Calculated properties

| Crystal | Space group | Case | Functional | Remark | Result |
|---|---|---|---|---|---|
| AgAuMg2 | - | (110)-cut slab, about 9 Å thick, with Cd for the outermost Ag | HSEsol | doubtful: the k-mesh, or the interpolation on it, may be too coarse | WF 4.21 eV |
| B3 aluminum phosphide | - | - | DFT-PBEsol | - | atomic volume 20.5 Å3/atom |
| hexagonal InTi4GeC2(11-20) slab | P-6m2, no. 187 | 6.2 Å film | DFT-HSE06 | doubtful: it includes the strain energy of another functional's geometry | γ_surf 2.43 J/m² |
| monoclinic Tl2MgCl4(010) slab | C2/m, no. 12 | 9.5 Å film | DFT-r2SCAN | - | EA 2.86 eV |
| tetragonal InRhHf4 | P4/mmm, no. 123 | - | DFT-r2SCAN | - | ΔE_f -0.45 eV atom⁻¹ |
| Cd5SSe4 | I-4m2 | (100) surface, 4.3 Å film | SCAN+rVV10 | - | calculated lowest direct bandgap 2.196 eV |
| triclinic Al2Ga2N3As | P1, no. 1 | Al_As⁰ defect (next to 1 Al and 3 Ga), 32-atom cell, from the pure elements | PET-OMat-S (machine-learned potential) | - | defect formation energy 1.95 eV |
| trigonal PtSnTiSe6 | P312, no. 149 | atomically thin sheet, 4 layers | rVV10 | doubtful: the gap is so narrow that the bands may be inverted | hole eff. mass (directional harmonic avg.) 0.511 m0 |